r²SCAN gives TiP-type HfP [P63/mmc] a ρ(300 K) of 27.7 μΩ·cm. PBEsol predicts that tantalum zirconium nitride (TaZrN2) [P-62m, No. 189] has a ρ(300 K) of 22.2 μΩ·cm. r²SCAN gives CuNi4AlP [P4/mmm] a ρ(300 K) of 9.9 μΩ·cm. r²SCAN gives intermetallic SrAgIn2Sn [I4mm, No. 107] a ρ(300 K) of 16.1 μΩ·cm. PBEsol predicts that calcium cobalt germanide (CaCo2Ge2) [I4/mmm, No. 139] has a ρ(300 K) of 13.8 μΩ·cm. r²SCAN predicts that intermetallic Pd3MgCu2 [P-3m1, No. 164] (in the Pd3AgCu2 lattice) has a ρ(300 K) of 3.8 μΩ·cm. PBEsol gives zirconium platinum antimonide (ZrPt5Sb) [P4/mmm, No. 123] a ρ(300 K) of 43.0 μΩ·cm. r²SCAN predicts that BaSc2As2 [I4/mmm] has a ρ(300 K) of 95.6 μΩ·cm.